We ran r2SCAN meta-GGA on Al1 Mn1 Ni14 in P4/mmm and found that its volume dependence of the magnetic moment, ∂ln m/∂ln V is 1.03 and its bulk modulus under hydrostatic loading is 200 GPa. When thallium indium disulfide in R-3m is calculated with r2SCAN meta-GGA, the electron effective mass is 0.27 m0.